Simulation summary

r2SCAN gives Cu6PS5Br in No. 161 a gap slope with pressure of 8.5 meV/GPa, a calculated gap slope with log volume of -0.64 eV, a calculated least direct gap slope with log volume of -0.64 eV and a hydrostatic bulk modulus of 75.3 GPa.

r2SCAN predicts that Y3Ga2Si3 in No. 63 has a resistivity times mean free path along worst axis of 34.1 ×10⁻¹⁶ Ω m².

r2SCAN+U predicts that BaFe(PO4)(OH) in No. 19 has an electrons per atom (filled shells, Ba 5p) of 5.9, a band centre from the valence band top (filled shells, Ba 5p) of -11.78 eV, an electrons per atom (filled shells, Fe 3d) of 6.2, a band centre from the valence band top (filled shells, Fe 3d) of -3.17 eV, an electrons per atom (filled shells, H 1s) of 0.3 and a band centre from the valence band top (filled shells, H 1s) of -7.07 eV.

r2SCAN+rVV10 predicts that C12H10Ho2O16 in No. 2 has a shear modulus of 23.6 GPa, a Young's modulus of 61.2 GPa, a Poisson ratio of 0.30, a density of 3.16 g/cm³, a hydrostatic bulk modulus of 36.5 GPa and a universal anisotropy index of 4.6.

r2SCAN predicts that PtZn2Ga in P63/mmc has a states at Fermi level with spin-orbit coupling of 0.20 per eV per atom.

r2SCAN gives Fe5Si in No. 65 a nearest neighbours (Fe–Fe) of 2.44 Å and a nearest neighbours (Fe–Si) of 2.46 Å.

r2SCAN gives Mn3CrSe6 in No. 146 a net moment of 1.50 μB/atom.

GW (G0W0 from r2SCAN) gives V2O5 (vanadia) in No. 63 a calculated band gap of 3.93 eV. In experiments on V2O5 (Pmmn), the band gap is 2.1 eV.

r2SCAN+rVV10 gives Ag2AlGeTe4 in No. 31 an elastic constant (C11) of 63.1 GPa, an elastic constant (C12) of 39.0 GPa, an elastic constant (C13) of 37.8 GPa, an elastic constant (C22) of 57.1 GPa, an elastic constant (C23) of 28.4 GPa and an elastic constant (C33) of 67.5 GPa.

r2SCAN+U gives NaLa2WO6 in No. 14 an electrons per atom (filled shells, La 5d) of 1.1, a band centre from the valence band top (filled shells, La 5d) of -4.65 eV, an electrons per atom (filled shells, La 4f) of 0.2, a band centre from the valence band top (filled shells, La 4f) of -3.63 eV, an electrons per atom (filled shells, W 5d) of 3.2 and a band centre from the valence band top (filled shells, W 5d) of -5.30 eV.

r2SCAN gives KBaBiO4 in No. 107 an electrons per atom (filled shells, Bi 6p) of 1.1, a band centre from the valence band top (filled shells, Bi 6p) of -3.55 eV, an electrons per atom (filled shells, O 2p) of 5.1 and a band centre from the valence band top (filled shells, O 2p) of -1.33 eV.

r2SCAN+rVV10 predicts that Y2SiI2 in P-3m1 has a field gradient Vzz (Y) of 0.166 ×10²¹ V/m², a field gradient's asymmetry (Y) of 0.00, a field gradient Vzz (Si) of -0.012 ×10²¹ V/m², a field gradient's asymmetry (Si) of 0.00, a field gradient Vzz (I) of 1.66 ×10²¹ V/m² and a field gradient's asymmetry (I) of 0.00.

r2SCAN predicts that AuBe5-type UPt5 has an energy of formation of -0.63 eV/atom.

r2SCAN gives RbZn4As3 in P4/mmm a mean Bader basin volume (Rb) of 28.6 Å³, a mean Bader basin volume (Zn) of 14.9 Å³ and a mean Bader basin volume (As) of 30.3 Å³.

r2SCAN predicts that SrPdAgGa2 in No. 129 has a width of hyperbolic range of 0.00 eV and a mean interband ε2 from 800 to 2500 nm of 39.

r2SCAN+rVV10 predicts that Cd5GeBr12 in No. 12 has a calculated band gap of 2.84 eV.